Computed values

Cr₆CN₃ (R3, rhombohedral), (21̄1̄3)-oriented surface, spin polarisation off by GGA-PBEsol -> surface energy σ 2.43 J/m^2
lithium manganese fluoride LiMnF₃ (R3c, rhombohedral), (0001)-oriented surface by r2SCAN+U -> surface energy σ 0.72 J/m^2
W₂V₃B₄C₃ (P6̄m2, hexagonal), (101̄5)-oriented surface by r²SCAN -> surface energy σ 2.77 J/m^2
V2Fe3RuBeSi (Pmm2), (112) surface, no spin by r²SCAN -> surface energy σ 3.18 J/m^2
lanthanum ruthenium germanide La₂Ru₃Ge (R3̄m, rhombohedral), (0001)-oriented surface by GGA-PBEsol -> surface energy σ 1.47 J/m^2
nickel aluminum arsenide Ni₄AlAs₃ (P6̄m2, hexagonal), (101̄0)-oriented surface, spin polarisation off by r²SCAN -> surface energy σ 1.15 J/m^2
TaPtCu (Ama2), (010) surface by r²SCAN -> surface energy σ 1.88 J/m^2
potassium calcium yttrium telluride K₃CaY₃Te₇ (R3m, rhombohedral), (112̄0)-oriented surface by r2SCAN+rVV10 -> surface energy σ 0.65 J/m^2
calcium iridium aluminum silicide Ca₄IrAlSi₂ (I4/mcm, tetragonal), (301)-oriented surface by r²SCAN (remark: perhaps lowered by a distortion) -> surface energy σ 0.89 J/m^2
LiAsF₆ (R3̄, rhombohedral), (112̄0)-oriented surface by r²SCAN -> surface energy σ 0.24 J/m^2
FeSi2 (Fm-3m), (311) surface by r²SCAN (remark: perhaps lowered by a distortion) -> surface energy σ 1.60 J/m^2
copper chromium sulfide CuCr₅S₈ (I4̄m2, tetragonal), (001)-oriented surface by r²SCAN -> surface energy σ 0.67 J/m^2
Ba-In-Bi compound BaInBi (P3m1, trigonal), (112̄2)-oriented surface by r2SCAN+rVV10 -> surface energy σ 0.51 J/m^2
thorium chromium silicide ThCr₂Si₂ (I4/mmm, tetragonal), (103)-oriented surface by r²SCAN -> surface energy σ 1.59 J/m^2
niobium vanadium oxide Nb₂V₄O₉ (P1, triclinic), (11̄0)-oriented surface by r²SCAN -> surface energy σ 1.44 J/m^2
K2Na7Sb3 (I4/mmm), (103) surface by r²SCAN -> surface energy σ 0.33 J/m^2